## interface-adjacent O vacancy in the SiO2/4H-SiC(11-20) heterostructure, at a depth of 2.0 Å in amorphous SiO2 from interface 1, 2-fold coordinated by Si
HSE06 hybrid DFT results
remark: one site in one model; one charge is only metastable; this method missed its lab check; includes rebonding
ε_vert(+1 → 0) − E_VBM of 4H-SiC: 1.09 eV
E_relax after vertical transition (+1 → 0): 1.12 eV
configuration-coordinate difference ΔQ between the +1 and 0 charge states: 3.3 amu^½ Å

## monoclinic AuAl (P21/m, monoclinic)
RPBE results
remark: not checked against measurements
ρ·λ figure of merit along a (xx, constant mean free path): 18.9 ×10⁻¹⁶ Ω m²
(ρλ)_yy along b, constant mean free path: 15.2 ×10⁻¹⁶ Ω m²
zz component of the ρλ product, constant mean free path approximation: 9.70 ×10⁻¹⁶ Ω m²
resistivity–mean free path product ρλ, xz component, constant-λ approximation: 0.917 ×10⁻¹⁶ Ω m²
direction-averaged ρ₀λ product (constant mean free path approximation): 13.5 ×10⁻¹⁶ Ω m²